{"compound": "orthorhombic CoPd5Si3 (cobalt palladium silicide)", "space_group": "Amm2", "method": "r²SCAN", "average volume per atom [Å³ per atom]": 13.7}
{"compound": "monoclinic Ag1 Sb1 Te1", "space_group": "P2_1/c", "method": "r2SCAN+rVV10", "ΔEf [eV/atom]": -0.04}
{"compound": "tetragonal lithium phosphate(101) surface", "space_group": "I-42m", "method": "r²SCAN", "VBM depth below vacuum [eV]": 6.07}
{"compound": "Ga2IrO6", "space_group": "P21212", "system": "(001) surface", "method": "r²SCAN", "VBM depth below vacuum [eV]": 6.17}
{"compound": "B8 iron(II) oxide", "method": "HSE", "calculated Eg [eV]": 1.15}
{"compound": "tetragonal intermetallic Mn2IrGa", "space_group": "I-4m2", "method": "r²SCAN", "ΔEf [eV/atom]": -0.48}
{"compound": "tetragonal CuPdO2 (copper palladium oxide)", "space_group": "I4_122", "method": "r2SCAN+U", "ρ_calc [g/cm^3]": 7.22}
{"compound": "Hf3WN6", "space_group": "R3", "method": "r²SCAN", "ρ_calc [g/cm^3]": 10.87, "formation energy with respect to competing phases [meV atom⁻¹]": 9, "cohesive energy [eV/atom]": 7.05}
{"compound": "tetragonal ScVGe (scandium vanadium germanide)", "space_group": "P4/nmm", "method": "r²SCAN", "shear modulus μ [GPa]": 51, "modulus of elasticity in tension [GPa]": 135}
{"compound": "orthorhombic Cu2HgBeO5 (copper mercury beryllium oxide)", "space_group": "Cmcm", "method": "r2SCAN+rVV10", "average volume per atom [Å³ per atom]": 10.7}
{"compound": "Ruddlesden–Popper SrTb2Fe2O7", "method": "r2SCAN+U+rVV10", "ρ_calc [g/cm^3]": 7.12, "formation energy with respect to competing phases [meV atom⁻¹]": -9}
{"compound": "rhombohedral CaIn2TiO6 (calcium indium titanium oxide)", "space_group": "R3", "method": "r²SCAN", "average volume per atom [Å³ per atom]": 12.0}
{"compound": "hexagonal ordered Mg0.75Zn0.25O(0001) surface", "space_group": "P-6m2", "method": "r²SCAN", "surface formation energy [J/m²]": 0.82}
{"compound": "orthorhombic Ag5Au3Si2 (silver gold silicide)", "space_group": "Pmma", "method": "r²SCAN", "net magnetic moment μ [Bohr magnetons per atom]": 0.00}
{"compound": "C-type iron(III) metaphosphate", "method": "r2SCAN+U", "net magnetic moment μ [Bohr magnetons per atom]": 0.00}
{"compound": "B6S", "space_group": "R-3m", "method": "r2SCAN+rVV10", "average volume per atom [Å³ per atom]": 8.8}
{"compound": "NbMnAuSnSi", "space_group": "Cm", "method": "r²SCAN", "remark": "the magnetic order is undecided", "maximum magnetic moment on an individual atom [μ_B]": 4.27, "magnetization [T]": 0.51, "absolute spin polarisation at the Fermi level [%]": 10, "energy of the lowest non-ferromagnetic order relative to the ferromagnetic state [meV per magnetic atom]": 0.0}
{"compound": "monoclinic Zn2Ga2O5 (zinc gallium oxide)", "space_group": "P2_1", "method": "r²SCAN", "calculated smallest valence-to-conduction band separation at the same k-point [eV]": 1.85}
{"compound": "trigonal Zr3O (zirconium oxide)", "space_group": "P-31m", "method": "r²SCAN", "ρ_calc [g/cm^3]": 6.65, "formation energy with respect to competing phases [meV atom⁻¹]": 47, "cohesive energy [eV/atom]": 6.45, "total DOS at the Fermi energy [per eV per atom]": 0.69}
{"compound": "orthorhombic SrMg2O3 (strontium magnesium oxide)", "space_group": "Pmmn", "method": "r²SCAN", "calculated smallest valence-to-conduction band separation at the same k-point [eV]": 4.11}
{"compound": "monoclinic intermetallic MoRh2Cu", "space_group": "P2_1/m", "method": "r²SCAN", "average volume per atom [Å³ per atom]": 13.6}
{"compound": "NaMgPS4", "space_group": "I-4", "method": "AFQMC on cohesion (with the RPA's size correction)", "cohesive energy from auxiliary-field quantum Monte Carlo [eV/atom]": 3.57, "correlation fraction of the cohesive energy (E_coh^corr/E_coh) [%]": 40}
{"compound": "triclinic Cu3 F1 S1", "space_group": "P-1", "method": "r2SCAN+rVV10", "remark": "the magnetic order is undecided", "maximum magnetic moment on an individual atom [μ_B]": 0.70, "magnetization [T]": 0.07, "absolute spin polarisation at the Fermi level [%]": 40}
{"compound": "monoclinic Cs2 S4 Si1 Zn1", "space_group": "C2", "method": "r²SCAN", "bulk modulus B [GPa]": 17}